{"formula": "gaseous CoCp(CO)(CNMe)", "case": "name: carbonyl(cyclopentadienyl)(methyl isocyanide)cobalt", "xc": "ωB97X-D3(BJ)", "stockholder (Hirshfeld) charge on Co [e]": -0.02, "Cp ligand charge (Hirshfeld) [e]": -0.04, "Hirshfeld charge of the carbonyl ligand [e]": -0.07, "summed Hirshfeld atomic charges of the methyl isocyanide ligand [e]": 0.14}